| crystal | space group | case | method | remark | result |
|---|---|---|---|---|---|
| gas-phase dissociative ionization e⁻ + HfCl4(NMe3) → HfCl4 + NMe3⁺ + 2 e⁻ | - | - | B2GP-PLYP-D3(BJ)//ωB97X-D3(BJ) | not checked against measurements | 0 K thermochemical limit for the reaction 8.89 eV |
| bare W(110) | - | reaction Mo(NtBu)2(NMe2)2 → Mo(NtBu)2(NMe2)* + NMe2* (Mo(NtBu)2(NMe2)2 = bis(tert-butylimido)bis(dimethylamido)molybdenum) at a full inhibitor layer of butanal (bound by butanal → C4H7O* + ½ H2; 4.0 per nm²), less one molecule per cell,, 1.48 nm² cell, gas at 10 Pa | transition-state theory on optB88-vdW//r2SCAN+rVV10 | not checked against measurements; the inhibitors move aside, over an unknown barrier; with estimated vibrations | Arrhenius activation energy at 250 °C, relative to the adsorbed state 1.78 eV; log10 k_fwd (k_fwd in s⁻¹, adsorbed reactant) at 250 °C -7.9; log10 of the back-reaction rate constant in s⁻¹ at 250 °C 0.0; log10 of the gross forward rate per site in s⁻¹ at 250 °C, not corrected for the reverse reaction -12.3 |
| B-tantala | - | Ta-site As | HSE | a charge may not be stable | free-to-bound emission linewidth at room temperature (electron capture in charge state +1) 0.79 eV |
| amorphous InGaZnO4 of low density (5.24 g/cm³) | - | Ga atom (with a share of the trapped electrons; neighbours O at 1.86, 1.87 and 1.92 Å; nearest metal Ga at 2.44 Å; 1.45 Å from the defect) at an O vacancy (charge 0; the missing O was bonded to 2 Ga and 1 Zn; nearest metals Ga at 1.5 Å, Ga at 1.6 Å, Zn at 1.9 Å, Zn at 3.1 Å and Ga at 3.7 Å) | HSE06 ΔSCF on r2SCAN geometries | not checked against measurements; a learned potential made the glass | Ga 2p chemical shift in binding energy, referenced to the average of all Ga sites in the defect-free film -0.18 eV |
| gaseous SiH3SiH⁺ | - | doublet, cation of: silylsilylene | ωB97X-D3(BJ) | - | ZPE 0.845 eV; minimum harmonic frequency ω_min 96 cm^-1; highest harmonic vibrational frequency 2339 cm^-1 |
| clean molybdenum (110) surface | - | reaction Al(iBu)3 → C12H26Al* + H* (by C-H scission; Al(iBu)3 = triisobutylaluminium), in-plane cell area 1.54 nm², pressure of the gas 10 Pa | transition-state theory on r2SCAN+rVV10 | this method missed its lab check on sticking probabilities; a lower path may exist; with estimated vibrations | Arrhenius activation energy at 250 °C, relative to the adsorbed state 0.43 eV; lg(A/s⁻¹) for the forward reaction of the adsorbed reactant, T = 250 °C 13.2; log10 k_fwd (k_fwd in s⁻¹, adsorbed reactant) at 250 °C 9.1; log10 of the back-reaction rate constant in s⁻¹ at 250 °C 4.4; log10 of the reactive sticking coefficient at 250 °C 0.0 |
| two-atom system of uncharged As and Nb in free space | - | positive sign corresponds to δ+ on Nb, lowest electronic state obtained | scalar-relativistic r2SCAN | - | net electric dipole at a pair distance of 2.2 Å 4.04 D |
| cubic BaRu₄Sb₁₂ | #204 | r2SCAN-relaxed structure | LAK | - | ballistic conductance per unit area across the (001) plane 0.117 ×10¹⁵ S/m²; ballistic conductance per unit area across the (110) plane 0.122 ×10¹⁵ S/m²; ballistic conductance per unit area across the (111) plane 0.125 ×10¹⁵ S/m² |
| gas-phase ion-pair formation e⁻ + NiCl2(NMe3) → NiCl2⁻ + NMe3⁺ + e⁻ | - | - | B2GP-PLYP-D3(BJ)//ωB97X-D3(BJ) | not checked against measurements | 0 K thermochemical limit for the reaction 5.75 eV |
| beta-Si3N4 | P63/m | vacancy of N next to a vacancy of Si, on the N site with 3 Si neighbours at a mean 1.74 Å, net spin 1 μB at charge 0 and 0 μB at charge -1, in a metastable form at charge 0 | DD-r2SCAN | such barriers missed their lab check, and real ones can be far lower | ΔEb for h⁺ capture (Marcus), initial charge state -1 0.21 eV |
| a single Cl adatom on Ag(111) | - | - | r2SCAN+rVV10 | - | nearest-neighbor Ag distance at the lowest-energy site 2.64 angstrom; Δz from the clean surface's topmost atom, at the most stable binding site 2.01 angstrom; Bader charge at the most stable site -0.57 e; abs(μ_spin) on the adatom (Hirshfeld, lowest site) 0.00 μ_B; hcp-hollow energy minus fcc-hollow energy 0.006 eV |
| reaction Al(Me-amd)* → Al* + Me-amd* on Al-terminated θ-CuAl2(001) precovered with 10.9 Al per nm² | - | 1.46 nm² cell, Me-amd: N,N'-dimethylacetamidinate | harmonic transition-state theory on RPBE//rev-vdW-DF2 | an adsorbed state may be short-lived; the saddle has no imaginary mode on a rigid slab; the surface itself rearranges | log10 of the backward rate constant in site⁻¹ s⁻¹ at 300 °C and unit coverages 7.2 |
| Zn-doped Al₀.₆₇Sc₀.₃₃N in the planar-constrained layered hexagonal phase (12.5% cation substitution, compensating vacancies at 4.17% of N sites) | - | fully relaxed Al₂₆Sc₁₆Zn₆N₄₆ supercell, one special quasi-random structure | DFT-LDA | the same calculation in HSE06 missed its lab check | theoretical E_gap (counting any defect levels) 0.57 eV |
| silicon (Si) | - | complex formed by H in an interstitial position and a substitutional Au impurity, total magnetic moment 1 μB for q = -1 and 0 μB for q = -2 | r²SCAN | one charge would lose its carrier to a band; such values missed their lab check | reorganisation energy λ for q = -1, starting at the q = -2 equilibrium geometry 0.09 eV; SHR in charge state -1, from the geometry of charge state -2 5.9; effective phonon energy at charge -1, -1/-2 configuration coordinate 15 meV; reorganisation energy λ for q = -2, starting at the q = -1 equilibrium geometry 0.12 eV; SHR in charge state -2, from the geometry of charge state -1 7.6; effective phonon energy at charge -2, -1/-2 configuration coordinate 16 meV |
| reaction Ta(HN(CH3)2)(N(CH3)2)2(NH2)* → Ta(N(CH3)2)2(NH2)* + HN(CH3)2* on N-terminated ε-TaN(10-11) | - | - | RPBE//rev-vdW-DF2 | this method puts whole depositions too far uphill | energy change of the surface reaction, each species adsorbed on its own -1.54 eV |
| gas-phase reaction RhCp(C2Me2)(CO) → RhCp(C2Me2) + CO | - | C2Me2: 2-butyne | PBE0-D3(BJ) | - | Rh-C bond distance to the departing ligand in the reactant complex 1.816 angstrom; cumulative Wiberg-Mayer bond order of the leaving ligand to the remaining fragment 1.13; relaxed bond force constant k_relaxed for the bond that dissociates 351 N/m; QTAIM charge of the leaving ligand in the reactant -0.17 e; non-ZPE-corrected dissociation energy to fragments in their unrelaxed geometries 256 kJ mol⁻¹ |
| β-Ga2O3 (C2/m) with Br on 5.56% of the O sites (3.2×10²¹ cm⁻³) | - | periodic array of neutral dopants, site beside 3 Ga (1 of them tetrahedral), at the undoped r2SCAN lattice, no spin-orbit coupling | r²SCAN | not checked against measurements; forms that distort the whole host were lower | impurity scattering potential for electrons (rms matrix element times cell volume) at q = 0.87 Å⁻¹ and 1.74 eV from the conduction band edge 47 eV Å³ |
| boron-doped TiO₂ anatase (2 B in place of titanium and 1 vacant oxygen site in 16 formula units) | - | space group P-1, lowest-energy configuration sampled, fully relaxed at zero pressure | GGA-PBEsol | not checked against measurements | frequency of the lowest optical mode at Γ in the 47-atom cell without LO-TO splitting 62 cm^-1; highest Γ-point optical phonon frequency (47-atom cell, without LO-TO splitting) 1321 cm^-1 |
| reaction GaFBr⁺(g) → GaF(g) + Br⁺(g) | - | - | ωB97M-V//ωB97X-D3(BJ) | not checked against measurements | ΔE_diss(0 K) 4.48 eV |
| ScAl7N8 | Cm | Ni on Sc's site, an ordered alloy | DD-RSH-CAM | less sure for a partly filled d or f shell; this method missed its lab check | trap level Et − Ev (+/0) 0.69 eV; trap depth Ec − Et (+/0) 5.33 eV; trap level Et − Ev (0/-) 2.56 eV; trap depth Ec − Et (0/-) 3.45 eV |
| bare Ru(0001) | - | reaction Ru(dmbd)(CO)3 → C9H9O3Ru* + H* (by C-H scission; Ru(dmbd)(CO)3 = tricarbonyl(2,3-dimethylbutadiene)ruthenium) at a full inhibitor layer of butanal (bound by butanal → C4H7O* + ½ H2; 3.8 per nm²), less one molecule per cell,, 1.57 nm² cell | rev-vdW-DF2//r2SCAN+rVV10 | not checked against measurements | ETS − E(separated reactants) 0.19 eV; activation energy from the adsorbed state 0.89 eV; ΔE‡ shift of the TS level by the inhibitor (inhibited − uninhibited, best site on each) 3.37 eV; reaction energy before product desorption, relative to the separated reactants -0.49 eV |
| the reaction cyclo[C(CHCH)CHCHCHCH]* → cyclo[C(CHC)CHCHCHCH]* + H* on Rh(111) | - | - | harmonic transition-state theory on rev-vdW-DF2 | this method missed its lab check on barriers | base-10 logarithm of the forward reaction rate constant in s⁻¹ at 200 °C 8.5; base-10 logarithm of the forward reaction rate constant in s⁻¹ at 300 °C 9.3; base-10 logarithm of the forward reaction rate constant in s⁻¹ at 400 °C 9.9; log10 of the backward rate constant in site⁻¹ s⁻¹ at 300 °C and unit coverages 8.3 |
| a free-standing (112) film of 8 cation layers cut from tetragonal (P42/nmc) HfO2 | - | indexed on a 3.6 × 3.6 × 5.2 Å cell, at -1.5% biaxial strain, bare | r2SCAN+rVV10 | this method missed its lab check; it may have no barrier to the lower form; only metastable | bulk-referenced out-of-plane strain between cation planes 1 and 2 (labeled from the surface, two-face average) -14.8 %; bulk-referenced out-of-plane strain between cation planes 2 and 3 (labeled from the surface, two-face average) 6.5 %; bulk-referenced out-of-plane strain between cation planes 3 and 4 (labeled from the surface, two-face average) 1.4 %; bulk-referenced out-of-plane strain between cation planes 4 and 5 (labeled from the surface, two-face average) -1.0 % |
| the reaction SiBr3I* → SiBr2I* + Br* on Si-terminated C54-TiSi2(111) | - | - | r2SCAN+rVV10//rev-vdW-DF2 | not checked against measurements | energy change of the surface reaction, each species adsorbed on its own -1.06 eV |
| the gas-phase reaction Hf(N(CH3)2)3Cp + SiH3OH → Hf(N(CH3)2)2(OSiH3)Cp + HN(CH3)2 | - | second reactant: a molecular model of a lone silanol, in its smallest model; surface modeled: silica | ωB97M-V//ωB97X-D3(BJ) | not checked against measurements | H(TS) − H(separated reactants) at 298 K on the singlet (S = 0) surface -31.3 kJ mol⁻¹ |
| AlCl₃ adsorbed on the clean InP(110) surface | - | molecularly adsorbed at 0.68 per nm² | r2SCAN+rVV10 | - | shortest adsorbate–surface Cl–In distance 2.75 angstrom; shortest adsorbate–surface Al–P distance 2.36 angstrom; largest Δd(Al-Cl) on adsorption 0.130 angstrom |
| initially unmodified, bare monoclinic ZrO₂(-111) in which 0.8 O per square nanometre have each given way to 2 Cl | - | lateral cell area of 1.33 nm² | RPBE//r2SCAN+rVV10 | - | vacuum-level shift ΔE_vac from the unmodified surface, with the slab-interior potential as reference 0.40 eV |
| formation of NH₂* and HCl* from NH₃* and Cl* on the (001) facet of β-Mo₂N terminated by both molybdenum and nitrogen | - | - | harmonic transition-state theory on rev-vdW-DF2 | this method missed its lab check on barriers; the program warned about an electronic state | log10 of the forward rate constant in site⁻¹ s⁻¹ at 200 °C and unit coverages -5.1; log10 of the forward rate constant in site⁻¹ s⁻¹ at 300 °C and unit coverages -2.1; log10 of the forward rate constant in site⁻¹ s⁻¹ at 400 °C and unit coverages -0.1 |
| SiO₂ (amorphous, Si:OH = 6:1, model formula Si₃₆O₇₅H₆) | - | reaction Si-OH + HF → Si-F + H2O of one molecule with one Si-OH bond, scissile bond 1.62 Å, one site picked for a low-lying TS, Si reaction center bound to 4 O, departing O bound to 1 H and 1 Si at 122° from the scissile bond | r2SCAN+rVV10 | the glass is a bond-switching model | theoretical supercell bandgap at the Γ point prior to insertion of the molecule 6.24 eV; theoretical Γ–Γ gap of the periodic cell at the reactant-complex geometry 6.20 eV; theoretical zone-center band gap of the reacted supercell 6.25 eV |
| wurtzite-type Al₀.₆₇Sc₀.₃₃N(0001) capacitor with Si-terminated CoSi₂(111) electrodes at zero bias | - | 8 cation planes thick, ordered alloy with zigzag chains of the rarer cation, fluorite-type CoSi2 strained to fit the film, abrupt single-domain model, polarized from bottom to top, with one N moved from the film's outermost layer into the electrode at the bottom interface, one per 83 Å², neutral cell | r2SCAN+rVV10 | not checked against measurements; an electrode reconstructed | energy cost of moving the N atom from the film into the electrode 3.09 eV; excess Bader electron count due to the defect, summed over the bottom electrode's own atoms -0.94; electron donation from the defect to the top electrode (TE) atoms by Bader partitioning 0.13; Bader charge of the moved N -2.19 e; depth of the moved N past the electrode's first metal plane 1.33 Å |
| RhSi deposition by thermal ALD on (011)-oriented, silicon-terminated RhSi (isostructural with MnP, b < a < c) exposed to [RhCl(CO)₂]2 and then SiH₂I₂ in each cycle | - | doses: 10 Pa for 2 s then 100 Pa for 10 s, with 5 s purges | a mean-field microkinetic model on rev-vdW-DF2 (worse than guessing on published processes) | this model missed its lab check; growth from the precursor alone may be false; the model has no sink for the precursor's carbon, so any that stays limits growth; saturation is unsure, as dense layers rebuild the surface; by-products leave only because the model's crowding weakens their binding; self-limited growth, off the film's composition; not yet steady | net growth per cycle of rhodium at a deposition temperature of 200 °C 0.44 atoms/nm²; net growth per cycle of silicon at a deposition temperature of 200 °C 0.00 atoms/nm² |
| zinc-blende Si₀.₅Ge₀.₅ | - | complex formed by a Si vacancy and Si-site Ga, chemically ordered alloy, total spin moment of 1 μ_B in the -2 charge state and 0 μ_B in the -3 charge state | HSE06 + one-dimensional multiphonon theory | the same atoms are lower as another defect; the pair isn't bound at some charges; such values missed their lab check badly, and real capture can be far faster | direct nonradiative multiphonon electron capture cross section at room temperature, initial charge state -2 2e-18 cm²; direct nonradiative multiphonon electron capture cross section at T = 150 K, initial charge state -2 3.6e-19 cm²; direct nonradiative multiphonon electron capture cross section at T = 450 K, initial charge state -2 4e-18 cm²; electron capture coefficient Cn at room temperature by direct multiphonon capture, initial charge state -2 4.1e-11 cm³/s; Ea of the electron capture cross section around 300 K, defect initially in charge state -2 0.05 eV |